## ZrI4 [C2/c]
rev-vdW-DF2 results
remark: not checked against measurements; has imaginary modes
formation energy (from solid Zr and I₂ gas): -1.2 eV per atom

## B4 ZnO, Ir-on-Zn substitution (Ir_Zn), charge +3, atom: Zn with 3 O at 1.90 Å, 5.3 Å from the defect
PBEsol ΔSCF on r²SCAN geometries results
remark: such values missed their lab check, which had only other elements
core-level Zn 2p binding-energy shift (relative to the perfect crystal): 1.57 eV

## MgAg₂In intermetallic [Fm-3m, cubic]
PBEsol results
remark: not checked against measurements; the lattice has imaginary phonons at 295 K in one or more functionals
squared Drude plasma energy: 58.4 eV²

## step acac + O → CH₃C(O)CC(CH₃)O + OH with all species adsorbed on iridium (211), acac: acetylacetonate
harmonic transition-state theory on RPBE//rev-vdW-DF2 results
remark: a much lower path may exist
log10 of the forward rate constant in s⁻¹ (200 °C, per site at unit coverages): -10.5
log10 of the forward rate constant in s⁻¹ (300 °C, per site at unit coverages): -6.5
log10 of the forward rate constant in s⁻¹ (400 °C, per site at unit coverages): -3.6
log10 of the backward rate constant in s⁻¹ (300 °C, per site at unit coverages): -8.4

## O at an interstitial site in amorphous In-Ga-Zn oxide (In:Ga:Zn = 1:3:6 at. ratio), at a site where it rests at charge 0 as a peroxide ion, with O bonded to Zn at 1.92 Å, Zn at 1.95 Å, Zn at 2.24 Å, and O bonded to Zn at 1.98 Å, Zn at 2.10 Å, Fermi level at the conduction band minimum, against ½O2
DD-PBE0 results
remark: a learned potential made the glass; not checked against measurements, and a related check on crystals missed; one site in one model; includes a lasting rearrangement of the glass
formation energy (charge -2): -1.88 eV

## CH3CH(CH)NC(CH3)O adsorbed on Co(0001)
r²SCAN+rVV10//rev-vdW-DF2 results
remark: the same calculation in rev-vdW-DF2 missed its lab check
formation energy (against CH4(g), NH3(g), H2O(g) and H2(g)): 4.84 eV

## F⁻ + CHF₂CHCF₃⁺ (rearranged) ion-pair channel of gas-phase CF₃CHFCHF₂ under electron impact, parent molecule: 1,1,1,2,3,3-hexafluoropropane
PBE0-D3(BJ)//ωB97X-D3(BJ) results
remark: not checked against measurements
thermochemical threshold energy at 0 K: 10.40 eV

## Ta(NH₂)₃⁺ + NH₂ + 2e⁻ channel in electron ionization of gas-phase Ta(NH₂)₄
ωB97M-V//ωB97X-D3(BJ) results
remark: not checked against measurements
thermochemical threshold energy at 0 K: 9.61 eV

## CCC(CH₂)CO(ads) on Ru(10-15)
rev-vdW-DF2 results
net Bader charge on the adsorbate: -1.42 e
work function change on adsorption (one adsorbate per 1.35 nm²): 0.03 eV
highest harmonic wavenumber of the adsorbate: 3070 cm-1

## a free-standing (001) film of 2 cation layers cut from polar orthorhombic (Pca21) Hf0.5Zr0.5O2, polar axis c, Hf and Zr in alternate planes, 1×2 cell, with 1 × (O²⁻ added on the positive face and O²⁻ taken off on the negative face) per 53 Å² cell, faces named by its polarization as cut
one-shot HSE06 on r²SCAN+rVV10 orbitals and geometries results
remark: not checked against measurements; the film left that phase as it relaxed, and what it became depends on the search; the k-mesh can miss a band edge
ionisation energy (polarization's positive face): 9.07 eV
ionisation energy (polarization's negative face): 9.07 eV
electron affinity (polarization's positive face): 3.54 eV
electron affinity (polarization's negative face): 3.54 eV
calculated band gap (counting any surface states): 5.5 eV

## Pt [Fm-3m, cubic], Ir_Pt at the (111) CTB
r²SCAN results
remark: not checked against measurements
segregation energy (on the site nearest the fault plane, negative if bound): 0.011 eV
segregation energy (on the lowest site near the fault, negative if bound): -0.015 eV

## gas-phase conversion of HfCl₄ to HfCl₃I via protonolysis by HI with release of HCl
transition-state theory with Eckart tunneling on PW6B95-D3(BJ)//ωB97X-D3(BJ) results
remark: the same calculation in ωB97M-V missed its lab check on rates
log10 of the rate constant in cm³ molecule⁻¹ s⁻¹ (100 °C, high-pressure limit): -17.8
log10 of the rate constant in cm³ molecule⁻¹ s⁻¹ (200 °C, high-pressure limit): -16.7
log10 of the rate constant in cm³ molecule⁻¹ s⁻¹ (300 °C, high-pressure limit): -15.9
log10 of the rate constant in cm³ molecule⁻¹ s⁻¹ (400 °C, high-pressure limit): -15.4

## C [Fd-3m, cubic], Fe at a substitutional site (Fe_C), total magnetization (μB): 0 for q = 0, 1 for q = -1
HISS results
remark: such values missed their lab check
vertical emission energy if radiative (electron capture at charge 0): 1.53 eV
vertical photoionization energy (electron release from charge -1): 2.12 eV
vertical emission energy if radiative (hole capture at charge -1): 3.90 eV
vertical photoionization energy (hole release from charge 0): 4.49 eV

## zinc-blende InP [F-43m], interstitial Pd, in the growth that favours it most, with chemical potentials relative to the elements of -0.83 eV for Pd
r²SCAN+rVV10 with HSE06 band edges results
remark: a lower state may be missing; not checked against measurements
formation energy with Fermi level at valence band top (charge +1): 1.38 eV
formation energy with Fermi level at valence band top (charge 0): 1.64 eV
formation energy with Fermi level in mid gap: 1.64 eV

## a-WO₃ with 4.1 OH/nm² (W native oxide model), bis(ethylcyclopentadienyl)ruthenium adsorbed on a full inhibitor layer of trimethoxy(propyl)silane (bound by Si(nPr)(OMe)3 + H* → SiC5H13O2* + CH4O; 2.0 per nm²), less one molecule per cell,, 1.46 nm² slab cell, gas phase at 10 Pa
transition-state theory on optB88-vdW//r²SCAN+rVV10 results
remark: not checked against measurements; one patch of a glass that a learned potential made; with estimated vibrations
log10 of the equilibrium fractional coverage by the intact molecule, ignoring reactions (250 °C): -1.8

## hydroxylated α-Al₂O₃(0001) slab bearing 15.3 bridging OH per square nanometer of surface, band of the Mo-Cl stretch of Cl bonded to Mo (2 modes per cell) at the reacting site after the step O-H* + MoCl5 → O-MoCl4* + HCl, cell covering 1.4 square nanometres
PBEsol results
remark: the product may have lower forms
mean length of the stretching bonds: 2.322 Å

## elementary step CNH* → NH* + C* on RuAl(100) with Al termination
optB88-vdW//rev-vdW-DF2 results
remark: the same calculation in rev-vdW-DF2 missed its lab check
activation barrier from the adsorbed reactant: 1.14 eV

## gaseous AsH2(SH), name: (sulfanyl)arsine
binary-encounter-Bethe (BEB) theory on Hartree-Fock orbitals with an ωB97M-V threshold results
remark: not checked against measurements
total electron-impact ionization cross section at 70 eV: 9.00 Å²
total electron-impact ionization cross section at 100 eV: 8.30 Å²
total electron-impact ionization cross section at 200 eV: 6.09 Å²
total electron-impact ionization cross section at 500 eV: 3.35 Å²
total electron-impact ionization cross section at 1000 eV: 1.98 Å²

## zinc-blende GaAs [F-43m], interstitial W, neutral
r²SCAN + T-matrix and Boltzmann transport results
remark: this method missed its lab check
threshold defect concentration (lowering the lattice thermal conductivity at 300 K by 10%): 4e+18 cm⁻³
threshold defect concentration (lowering the lattice thermal conductivity at 300 K by 50%): 6e+19 cm⁻³

## B impurity at the coincidence interface of (111)-oriented Cu and (0001)-oriented Ru, interfacial solute density of one atom per 0.72 nm², 13:12 surface cells in coincidence at 16.1°, ruthenium layer strained by -2.7% and -2.7%
RPBE results
remark: the same calculation in r2SCAN missed its lab check; an idealized interface, with no sites tried inside the Ru; the conductor would break within itself first
Rice-Wang change in the work of separation per solute atom (negative if embrittling) (solute on the Ru fracture surface): 0.30 eV

## amorphous multicomponent oxide with In, Ga and Zn cations in a mole ratio of 2:1:2, O atom (bonded to 2 In and 1 Zn; to 2 In and 2 Zn without the defect; 2.90 Å from the defect) at interstitial H (charge -1; as H on metal; nearest metals Zn at 1.5 Å, Zn at 1.9 Å, Zn at 2.3 Å, In at 2.7 Å and Zn at 3.3 Å)
LAK on r²SCAN geometries results
remark: such values missed their lab check; a learned potential made the glass; usually not the lowest form at this charge; includes a lasting rearrangement of the glass
quadrupole coupling C_Q of ¹⁷O: 3.24 MHz

## the reaction Al(N(CH3)2)2Cl* → Al(N(CH3)2)2* + Cl* on Al/Ni-terminated NiAl(110)
rev-vdW-DF2 results
remark: the saddle has no imaginary mode on a rigid slab
Al-Cl distance in the transition state (breaking bond): 2.80 Å
net Bader charge on the adsorbate in the transition state: -0.39 e
zero-point correction to the forward barrier: -0.07 eV

## gas-phase reaction GeMe3(hmds) → GeMe3 + hmds, hmds: bis(trimethylsilyl)amido
a collision-limit estimate on CCSD(T)//PBE0-D3(BJ) results
remark: not checked against measurements
log10 of an upper bound on the high-pressure rate constant in s⁻¹ (200 °C): -21.7
log10 of an upper bound on the high-pressure rate constant in s⁻¹ (300 °C): -14.2
log10 of an upper bound on the high-pressure rate constant in s⁻¹ (400 °C): -8.9

## atomic N/AlN(10-10), clean surface, adsorbate surface density 1.08 × 10¹⁸ m⁻²
r²SCAN+rVV10 results
deformation energy of the surface: 0.47 eV
interaction energy of the deformed adsorbate and surface: -3.02 eV
nonlocal dispersion term of the adsorption energy: -0.08 eV
zero-point energy change on adsorption: 0.08 eV
highest harmonic wavenumber of the adsorbate: 914 cm-1

## amorphous multicomponent oxide with In, Ga and Zn cations in a mole ratio of 2:2:1, In atom (bonded to 5 O at 2.04 to 2.35 Å), quenched structure 6, no defects
r²SCAN results
remark: such values missed their lab check, which had only other elements; a learned potential made the glass
quadrupole coupling C_Q of ¹¹⁵In: -337 MHz
field-gradient asymmetry η: 0.44

## clean (100)-oriented TiN surface, surface Ti atom (bonded to 5 N, and to S of the adsorbate; 0.1 Å below the adsorbate-free surface's top heavy atom) beside intact adsorbed HexSH, adsorbed at a surface density of 0.86 × 10¹⁴ per cm²
r²SCAN ΔSCF on r²SCAN+rVV10 geometries results
remark: its lab check passed, but had no case like this; its calibration, in a metal, may not carry over
core-level Ti 2p3/2 binding energy (from the Fermi level, calibrated to one measured line): 454.81 eV

## initially bare monoclinic HfO2(-111), after adsorbing 0.8 HCl per nm², 1.31 nm² cell
r²SCAN+rVV10 results
mean Bader charge (added H bonded to 1 O): 0.60 e
mean H-O bond length (added H bonded to 1 O): 0.965 Å

## bare tungsten(110), dichlorodimethylsilane adsorbed, 1.13 nm² slab cell, gas phase at 10 Pa
transition-state theory on rev-vdW-DF2//r²SCAN+rVV10 results
remark: this method missed its lab check on desorption
log10 of the equilibrium fractional coverage by the intact molecule, ignoring reactions (250 °C): -6.4

## the gas-phase reaction [AlMe2(OiPr)]2 → 2 AlMe2(OiPr)
CCSD(T)//PBE0-D3(BJ) results
remark: not checked against measurements
dissociation enthalpy at 298 K: 255.3 kJ/mol

## hydroxylated α-cristobalite SiO₂(101) with 4.9 single silanols per nm², reaction O-Hf(NEtMe)3* + H2O2 → O-Hf(NEtMe)2(OOH)* + HNEtMe (co-reactant's ligand exchange; following O-H* + Hf(NEtMe)4 → O-Hf(NEtMe)3* + HNEtMe; the grafted Hf is bonded to one O and one OH of the surface), cell cross-section 1.63 nm² parallel to the surface
RPBE//r²SCAN+rVV10 results
remark: r2SCAN+rVV10 missed its lab check on barriers; a barrierless path may exist
activation barrier (from the adsorbed state): 0.35 eV
transition-state energy (relative to the separated reactants): 0.02 eV
reverse barrier (from the adsorbed products): 0.64 eV
overall barrier (largest rise from any state to a later one, desorption included): 0.35 eV

## N₂O/anatase-TiO₂(101), clean surface, 0.86 intact molecules per nm²
ωB97M-V//r²SCAN+rVV10 results
adsorption energy (negative if bound): -0.48 eV

## hexagonal La₂O₃, interstitial F atom (Fᵢ)
HSE06 results
remark: a lower state may be missing; r2SCAN misplaces the host's 4f levels; a charge may not be stable; the host's gap may be too narrow; the guest may have taken a host atom's site; this method missed its lab check
transition level above valence band (+3/+2): 0.13 eV
transition level below conduction band (+3/+2): 5.15 eV